First-principles data

formula	space group	system	method	result
rhombohedral Y3Se2	R-3m	-	rMS-RPBEl	near-Fermi-level density of states (DOS, window half-width ≈ 0.4 eV) 0.753 states/eV per atom
InSb2S4F	-	Ge incorporated on the Sb sublattice (5-fold site) in a sheet, sublattice concentration 1/8	LDA	M_tot per cell 0.995 μ_B; largest local spin magnetic moment μ_spin 0.156 μ_B
monoclinic SnHf2GeO8	C2/m	-	DD-r²SCANH	calculated largest spacing between adjacent energy levels near the Fermi level 4.632 eV; calculated E_LUMO − E_HOMO 4.632 eV
MgB	R-3m	(11-20) surface, 4.7 Å film	vdW-DF3-opt1	calculated bandgap 0.00 eV
triclinic InLiF3	P-1	-	PBEsol	polycrystalline shear wave velocity 1.447 km/s; Debye temperature from elastic constants 193.9 K
CaLaFe2O6	R32	neutral La-on-Ca antisite, 40-atom cell	HSEsol	M_tot per cell 37 μ_B; largest local spin magnetic moment μ_spin 3.946 μ_B
orthorhombic CdCu2GeSe2Te2	Fmm2	-	PET-MAD-S 1.6 (machine-learned potential)	compression modulus 54 GPa
tetragonal NiLaSiN	P4/nmm	-	r²SCAN+rVV10	ΔE_f -1.24 eV/atom